crystal	theory	remark	ΔE_seg (reference: same defect in bulk RuAl, negative = segregation favored) [eV]
interstitial O diffusion along the Σ5 (210)[001] symmetric tilt boundary of CsCl-type RuAl	RPBE	not checked against measurements	-0.88